- InGaZnO4 in the amorphous phase, O atom (bonded to 1 In and 2 Ga; to 1 In and 3 Ga without the defect; 1.78 Å from the defect) at an O vacancy (charge +2; the missing O was bonded to 2 Ga and 1 Zn; nearest metals Ga at 2.3 Å, Zn at 2.4 Å, Ga at 2.4 Å, Ga at 3.1 Å and In at 3.5 Å): LAK on r²SCAN geometries (remark: such values missed their lab check; a learned potential made the glass) quadrupole coupling C_Q of ¹⁷O -4.47 MHz